## AgNi3In [C2/m]
DFT (r2SCAN) results
N(E) within ~0.4 eV of EF: 0.840 states/eV per atom
spin polarisation near the Fermi level: -32.88 %
highest spin magnetic moment among all atomic sites: 0.500 μB

## Li2SrTa2O7 [I4/mmm], S substituting for O (5-fold site), 1 in 14
DFT (r2SCAN) results
unit cell dimension a: 3.948 Å
c-axis lattice parameter: 19.52 Å
average distance from the dopant site to its 5 nearest neighbors: 2.284 Å
volume change per atom: 7.397 %

## CuAsO₄ [I4̄, #82], Ag_Cu, 1/4 substitution
hybrid DFT (HSE06) results
remark: doubtful: it includes the strain energy of another functional's geometry
ΔE_sub: 1.29 eV

## ordered Cd₀.₂Hg₀.₄Zn₀.₄Te (100) surface [C2, #5], t_film = 10.0 Å
DFT (r2SCAN) results
E_surf: 0.42 J m⁻²

## ordered ZrRhSb₀.₅As₀.₅ [P4̄m2, #115]
hybrid DFT (HSE06) results
bulk modulus B: 159 GPa

## Cu₂P (111) surface [Fm3̄m, #225], t_film = 9.4 Å
DFT (LDA) results
remark: doubtful: it includes the strain energy of another functional's geometry
E_surf: 0.95 J m⁻²

## Mg₆Si₂N [Fm3̄m, #225], Cd_Mg, 1/48 substitution
DFT (PBEsol) results
ΔE_sub: 0.83 eV

## YZnPS, 2D sheet
DFT (r2SCAN) results
VBM depth below vacuum: 6.46 eV

## ZrTiSe4 [P2/m], Sn substituting for Se (next to 1 Ti and 2 Zr), 1 in 16
DFT (r2SCAN) results
N(E) within ~0.4 eV of EF: 0.491 states/eV per atom

## NiGeO3 [R-3], (0001) surface, 13.6 Å film
vdW-DF-cx results
VBM depth below vacuum: 4.96 eV

## VNi2Al3 [P4/mmm], (110) surface, 3.9 Å film
DFT (PBEsol) results
N(E) within ~0.2 eV of EF: 0.745 states/eV per atom

## Sc₄Zr (110) surface [I4/m, #87], t_film = 15.2 Å
hybrid DFT (HSE06) results
electron work function: 2.97 eV

## In₂Al₂BAs₃P₂ [Cm, #8]
DFT (LDA) results
calculated energy gap: 0.21 eV

## WTi₂VO₈ [Cmmm, #65]
r2SCAN+D3(BJ) results
remark: not the ground state
cell volume per atom: 10.6 Å³/atom

## IrCuZnGa (100) surface [I4̄m2, #119], t_film = 7.6 Å
HSE12 results
remark: doubtful
electron work function: 4.41 eV

## Y2Zr2N3 [C2/m], (001) surface, 5.5 Å film
hybrid DFT (HSE06) results
N(E) within ~0.2 eV of EF: 0.674 states/eV per atom

## In3Ga3B2As8 [Pm], Si substituting for In (site 1 of 3), 1 in 6
DFT (PBEsol) results
calculated HOMO-LUMO gap: 0.000 eV

## K₅PdO₂I [P4/mmm, #123], Ba_K (14-fold site), 1/20 substitution
r2SCAN+SOC results
ΔE_sub: -0.62 eV

## K2RbAg3O6 [P2/m]
r2SCAN-L results
cell volume per atom: 16.4 Å³/atom

## ZrS₂ [P6₃mc, #186], Sb_Zr, 1/8 substitution
rVV10 results
ΔE_sub: 4.69 eV

## Hf₂Au₃Cu, slab model of the (110) surface, about 7 Å thick, with silver in place of the outermost gold
DFT (r2SCAN) results
electron work function: 4.54 eV

## LaV6Sn6 [P6/mmm], (10-11) surface, 12.7 Å film
DFT (PBEsol) results
N(E) within ~0.2 eV of EF: 0.715 states/eV per atom

## CdHg2S3 [Cm], neutral Hg vacancy, 30-atom cell, from the pure elements
BEEF-vdW results
remark: doubtful: it includes the strain energy of another functional's geometry
defect formation energy: 1.60 eV

## orthorhombic LaVO₃, Br_O (5-fold site), 1/24 substitution
DFT (r2SCAN) results
remark: not the ground state
ΔE_sub: 5.83 eV

## Mn2FeGa [F-43m], (110) surface, 6.0 Å film
hybrid DFT (HSE06) results
remark: doubtful: it includes the strain energy of another functional's geometry
E_surf: 0.95 J m⁻²

## Ba₂CN₂BrI [Cm, #8], N_Br (q = 0), supercell of 28 atoms
hybrid DFT (HSE06) results
mean radial displacement of the defect's first coordination shell (positive outward): -0.181 Å
maximum host-atom displacement: 0.309 Å

## SrMgZn₂F₈ [Cmmm, #65], Ga_Zn, 1/8 substitution
AM05 results
remark: doubtful: it includes the strain energy of another functional's geometry
ΔE_sub: 1.25 eV

## InGa₂N₃ [Pmn2₁, #31], Pb_In, 1/4 substitution
hybrid DFT (HSE06) results
remark: doubtful: the moment doesn't fit the electron count, so bands are partly filled on this k-mesh
calculated largest gap near EF: 0.374 eV
calculated HOMO-LUMO gap: 0.000 eV
total spin moment per cell: 0.889 μB
highest spin magnetic moment among all atomic sites: 0.185 μB

## Ni₂InGa₂, slab model of the (101̄0) surface, thickness t ≈ 11 Å (ordered-cell indices), Pb substitution at the outermost Ga sites
hybrid DFT (HSE06) results
N(E) within ~0.2 eV of EF: 0.403 states/eV per atom

## ordered Cs₀.₅Na₀.₅PbBr₃ [R3, #146], V_Pb (q = 0) (site 2 of 2), supercell of 40 atoms
DFT (r2SCAN) results
remark: doubtful: the moment doesn't fit the electron count, so bands are partly filled on this k-mesh
total spin moment per cell: 0.506 μB
highest spin magnetic moment among all atomic sites: 0.060 μB

## WVS₂Se₂ [Pm, #6], Sᵢ (q = 0), relative to the pure elements, supercell of 24 atoms
DFT (r2SCAN) results
remark: doubtful: it includes the strain energy of another functional's geometry
defect formation energy: 1.99 eV

## PbClBr (110) surface [Pnma, #62], t_film = 5.9 Å
DFT (PBEsol) results
VBM depth below vacuum: 6.56 eV